{"compound": "monoclinic WHgO4", "space_group": "C2/c, no. 15", "method": "Slack's formula on r2SCAN's elastic constants", "lattice thermal conductivity at 300 K by Slack's formula [W/(m K)]": 2.1}
{"compound": "tetragonal V2ZrCaO8", "space_group": "I-4, no. 82", "method": "Slack's formula on r2SCAN's elastic constants", "lattice thermal conductivity at 300 K by Slack's formula [W/(m K)]": 5.8}
{"compound": "cubic Mg26PbSe27", "space_group": "Fm-3m, no. 225", "method": "Slack's formula on r2SCAN's elastic constants", "lattice thermal conductivity at 300 K by Slack's formula [W/(m K)]": 3.4}
{"compound": "triclinic Sc7YLa8O24", "space_group": "P-1, no. 2", "method": "Slack's formula on r2SCAN's elastic constants", "lattice thermal conductivity at 300 K by Slack's formula [W/(m K)]": 5.0}
{"compound": "CdGaSbTe", "space_group": "Pmn21", "method": "Slack's formula on r2SCAN+rVV10's elastic constants", "lattice thermal conductivity at 300 K by Slack's formula [W/(m K)]": 2.3}
{"compound": "rhombohedral MgCeN2", "space_group": "R-3m, no. 166", "method": "Slack's formula on r2SCAN's elastic constants", "lattice thermal conductivity at 300 K by Slack's formula [W/(m K)]": 11.5}
{"compound": "orthorhombic ZrLa2O5", "space_group": "Pnma, no. 62", "method": "Slack's formula on r2SCAN+rVV10's elastic constants", "lattice thermal conductivity at 300 K by Slack's formula [W/(m K)]": 2.8}
{"compound": "calcite-type GaBO3", "method": "Slack's formula on r2SCAN+rVV10's elastic constants", "lattice thermal conductivity at 300 K by Slack's formula [W/(m K)]": 22.5}